First-principles data

## dissociation of gaseous RuBr(CO)3⁻ into RuBr(CO)2⁻ and CO
ωB97M-V//ωB97X-D3(BJ) results
remark: not checked against measurements; unsure, as CCSD(T) disagrees
energy change on dissociation at 0 K: 1.24 eV

## the gas-phase dissociation Ti(NMe2)3⁺ → Ti(NMe2)2 + NMe2⁺
ωB97M-V//ωB97X-D3(BJ) results
remark: not checked against measurements; a ground state's spin is unsure; the ion is taken intact, though it has a lower isomer
energy change on dissociation at 0 K: 6.63 eV

## gas-phase dissociation SbHMe⁻ → SbH⁻ + CH3
ωB97M-V//ωB97X-D3(BJ) results
remark: not checked against measurements
energy change on dissociation at 0 K: 2.03 eV

## the gas-phase dissociation Si(SiH3)Cl2⁻ → SiCl2 + SiH3⁻
ωB97M-V//ωB97X-D3(BJ) results
remark: not checked against measurements
energy change on dissociation at 0 K: 2.51 eV